DFT results

compound & system & functional & result \\
\hline
α-quartz SiO2(10-10) with 7.6 vicinal silanols per nm² & recoil ejection of H from the surface, outermost H atom with 1 H-O bond to the surface, 7.694 eV recoil along the outward surface normal, 1.31 nm² cell, 0 K, single trajectory & r2SCAN molecular dynamics & out-of-plane kinetic energy of the hydrogen atom at 1.42 fs 6.94 eV; out-of-plane kinetic energy of the hydrogen atom at 3 fs 4.49 eV; out-of-plane kinetic energy of the hydrogen atom at 4.98 fs 1.94 eV; out-of-plane kinetic energy of the hydrogen atom at 8.35 fs 0.64 eV; out-of-plane kinetic energy of the hydrogen atom at 13.93 fs 0.29 eV \\
(111)-oriented Si slab with each top Si atom singly terminated by H & recoil ejection of H from the surface, outermost H atom with 1 H-Si bond to the surface, 3.642 eV recoil along the outward surface normal, 1.15 nm² cell, 0 K, single trajectory & r2SCAN molecular dynamics & out-of-plane kinetic energy of the hydrogen atom at 2.16 fs 2.50 eV; out-of-plane kinetic energy of the hydrogen atom at 5.06 fs 1.10 eV; out-of-plane kinetic energy of the hydrogen atom at 9.53 fs 0.48 eV; out-of-plane kinetic energy of the hydrogen atom at 14.91 fs 0.25 eV \\